First-principles data

With TASK, we obtain for interstitial O near the interface of SiO2 on the polar faces of 4H-SiC (0.3 Å into the 4H-SiC from interface 1, the Si face, (0001), of 4H-SiC against SiO2, bonded to 1 C + 1 Si at charge 0, bonded to 2 Si at charge -2) (remark: one site in one model; its rebonding leaves an atom further out short of a bond; the defect moves or rebonds away from this site; its depth differs with its charge; the same calculation in HSE06 missed its lab check) an effective Hubbard correlation energy U of the defect at charge -1 of -1.74 eV.